Simulation summary

Task: estimate the BEEF-vdW result for Zn5SeTe4 in Cm.
Answer: effective mass of electrons 0.09 m0

Q: What does DFT-LDA give for ordered Cd<sub>0.5</sub>Hg<sub>0.5</sub>Te in P2<sub>1</sub>/c?
A: The effective mass of electrons is 0.21 m0.

Q: What does OFR2 give for ordered Ga<sub>0.2</sub>Al<sub>0.8</sub>As<sub>0.4</sub>Sb<sub>0.6</sub> in Cm?
A: The effective mass of electrons is 0.38 m0.

Task: estimate the DFT-LDA result for Sr2MgS3 in P-3m1.
Answer: effective mass of electrons 0.39 m0